First-principles data

Compound, Method, Remark, Result
Ga_N in free-standing monolayer h-BN, HSE, a further charge may be stable, stable defect charge q (E_F = midgap) 0.00 e; highest accessible stable charge state q 1 e; minimum stable charge state -1 e
single Na adatom on a freestanding 1T-PtSe₂ monolayer, rev-vdW-DF2, -, stable defect charge q (E_F = midgap) 1 e
free-standing 2H-WSe₂ monolayer with an adsorbed Ta atom, rev-vdW-DF2, -, stable defect charge q (E_F = midgap) 0.00 e
"complex of two neighboring N_S defects, one in each S plane, in free-standing single-layer 2H-MoS₂", r2SCAN+rVV10, -, stable defect charge q (E_F = midgap) 0.00 e
Au_W point defect in suspended monolayer 2H-WS₂, dielectric-dependent range-separated hybrid r2SCAN, -, stable defect charge q (E_F = midgap) 0.00 e; highest accessible stable charge state q 1 e; minimum stable charge state -1 e
Si-on-N defect at an inner N position in a single layer of MoSi₂N₄ in vacuum, rev-vdW-DF2, -, stable defect charge q (E_F = midgap) -1 e
P_S in free-standing monolayer Janus 2H-MoSSe, dielectric-dependent range-separated hybrid r2SCAN, a charge is only barely stable, stable defect charge q (E_F = midgap) -1 e; highest accessible stable charge state q 1 e; minimum stable charge state -1 e
Bi on S's site in free-standing monolayer 1T-SnS2, rev-vdW-DF2, a further charge may be stable, stable defect charge q (E_F = midgap) 1 e
sodium ad-atom on a free-standing InSe sheet one layer thick, rev-vdW-DF2, -, stable defect charge q (E_F = midgap) 1 e
S_Se in free-standing monolayer 1T-ZrSe₂, rev-vdW-DF2, -, stable defect charge q (E_F = midgap) 0.00 e
Bi_Ga defect in a free-standing GaS monolayer, rev-vdW-DF2, -, stable defect charge q (E_F = midgap) 0.00 e
Se on Mo's site in free-standing monolayer 2H-MoSe2, r2SCAN+rVV10, -, stable defect charge q (E_F = midgap) 0.00 e
O on Te's site beside a vacancy of Te in the same plane in free-standing monolayer 2H-MoTe2, HSE, -, stable defect charge q (E_F = midgap) 0.00 e; highest accessible stable charge state q 0.00 e; minimum stable charge state -1 e
Si on an outer site of N in free-standing monolayer WSi2N4, dielectric-dependent range-separated hybrid r2SCAN, -, stable defect charge q (E_F = midgap) -1 e; highest accessible stable charge state q 0.00 e; minimum stable charge state -1 e
vacancy of S beside a vacancy of S across the layer in free-standing monolayer SnS (puckered), rev-vdW-DF2, a further charge may be stable, stable defect charge q (E_F = midgap) 0.00 e
single Al adatom on a freestanding 1T-HfS₂ monolayer, HSE, a further charge may be stable, stable defect charge q (E_F = midgap) 1 e; highest accessible stable charge state q 2 e; minimum stable charge state 0.00 e